Simulation summary

rhombohedral F3 P1 S4 Sn3 (R3) / r2SCAN / NLO coefficient d_powder 10.1 pm/V / largest second-harmonic generation d coefficient for all-parallel polarisations 11.7 pm/V / nonlinear optical Miller delta δM 0.268 pm/V